{"compound": "TiCo", "space_group": "Pm-3m", "system": "V substituting for Co, 1 in 16", "method": "r2SCAN meta-GGA", "remark": "doubtful", "net spin magnetization integrated over the cell [μ_B]": 11.45}
{"compound": "Cu2Sn3(0001) surface", "space_group": "P63/mmc", "system": "6.3 Å film", "method": "HSE06 hybrid DFT", "computed band gap [eV]": 0.00}
{"compound": "rock-salt ZnO", "measured": "ZnO (phase not stated): band gap = 3.2 eV (near room temperature)", "method": "DD-PBE0", "computed largest energy gap near the Fermi level [eV]": 2.675, "computed ε(lowest unoccupied) − ε(highest occupied) [eV]": 2.675}
{"compound": "BaSrPt(11-20) surface", "space_group": "P3m1", "system": "6.6 Å film", "method": "rev-vdW-DF2", "vacuum work function [eV]": 2.71}
{"compound": "Sr2FeTaO6(010) surface", "space_group": "P21/c", "system": "5.6 Å film", "method": "r2SCAN+rVV10", "remark": "not the ground state", "EA [eV]": 2.58}
{"compound": "CaMn4Al8", "space_group": "I4/mmm", "method": "AM05", "remark": "not the ground state; doubtful", "average DOS within approximately ±0.4 eV of the Fermi level [states/eV per atom]": 0.759}
{"compound": "La6SnO12", "space_group": "R-3", "system": "neutral vacancy on the O sublattice (next to 1 Sn), 38-atom cell, from the pure elements", "method": "DFT (PBEsol)", "E_form [eV]": -0.30}
{"compound": "Ag3NbSe3Te", "space_group": "R3m", "method": "DFT (PBEsol)", "computed band gap [eV]": 1.23}
{"compound": "Zr8C3N4", "space_group": "C2/m", "method": "r2SCAN meta-GGA", "cell parameter a [angstrom]": 9.270, "b-axis length [angstrom]": 9.289, "lattice parameter c [angstrom]": 6.560}
{"compound": "ordered Mg0.125Zn0.875O", "space_group": "R3m", "system": "Ni incorporated on the Zn sublattice (site 4 of 7), 1 in 21", "method": "r2SCAN+rVV10", "net spin magnetization integrated over the cell [μ_B]": 2, "largest single-site spin moment (m_max) [μ_B]": 1.634}
{"compound": "MgY2Al", "space_group": "P4/mmm", "system": "neutral vacancy on the Al sublattice, 32-atom cell", "method": "r2SCAN meta-GGA", "mean radial shift ⟨Δr⟩ of the defect's first neighbours (negative if inward) [angstrom]": -0.010, "largest displacement of a host atom [angstrom]": 0.055}
{"compound": "W2Ru3Ir3", "space_group": "P-6m2", "method": "HSE06 hybrid DFT", "average DOS within approximately ±0.4 eV of the Fermi level [states/eV per atom]": 0.334}